rSCAN predicts that In4NP2Sb (P3m1) (P3m1 site ordering, fraction of unlike pairs = 10%) (remark: doubtful: it includes the strain energy of another functional's geometry) has an E − E(P3m1 order, 40% unlike pairs) of -11.09 meV/atom. BEEF-vdW gives Nb2TaSiC4 (P3m1) (P3m1 site ordering, fraction of unlike pairs = 30%) (remark: doubtful: it includes the strain energy of another functional's geometry) an E − E(P3m1 order, 40% unlike pairs) of -4.687 meV/atom. PET-MAD-S 1.6 (machine-learned potential) predicts that MoHf2SiC4 (P3m1) (P3m1 site ordering, fraction of unlike pairs = 20%) has an E − E(P3m1 order, 40% unlike pairs) of -4.963 meV/atom. PBEsol+D3(BJ) gives Ga4N2PAs (P3m1) (P3m1 site ordering, fraction of unlike pairs = 10%) (remark: doubtful: it includes the strain energy of another functional's geometry) an E − E(P3m1 order, 40% unlike pairs) of -22.28 meV/atom. r²SCAN predicts that TiTa2SiC4 (P3m1) (P3m1 site ordering, fraction of unlike pairs = 10%) has an E − E(P3m1 order, 40% unlike pairs) of 3.036 meV/atom. PBEsol gives MoNbSi2C4 (P3m1) (P3m1 site ordering, fraction of unlike pairs = 30%) an E − E(P3m1 order, 40% unlike pairs) of -56.99 meV/atom.